Formula	Space group	Case	Method	Result
Mg<sub>3</sub>Ga	Pm-3m	-	LDA	mean density of states in a window of roughly ±0.2 eV centred on E<sub>F</sub> 0.374 states/eV per atom; average v<sub>F</sub> 10.84 10⁵ m/s
TiAuAl	-	(11-20) film, about 9 Å thick, with Cd for the outermost Al	PBEsol	mean density of states in a window of roughly ±0.2 eV centred on E<sub>F</sub> 1.088 states/eV per atom
Pd<sub>3</sub>Bi(100) slab	Pmma	7.0 Å film	HSE06	mean density of states in a window of roughly ±0.2 eV centred on E<sub>F</sub> 0.400 states/eV per atom
TaRh2Ga	P4/mmm	-	OFR2	mean density of states in a window of roughly ±0.2 eV centred on E<sub>F</sub> 0.470 states/eV per atom; average v<sub>F</sub> 6.108 10⁵ m/s